Crystal  Symmetry  Case  Functional  Average distance between the defect C atom and 3 neighboring O atoms [Å]
α-aluminum(III) oxide  R-3c  C-on-Al substitution neighboring a Zr-on-Al substitution, defect charge +2, C3 point symmetry  HSE06 at r²SCAN's lattice  1.291
α-quartz silicon(IV) oxide  -  C-on-Si substitution neighboring a Cu interstitial defect, defect charge +2, C1 point symmetry  RPBE at r²SCAN's lattice  1.297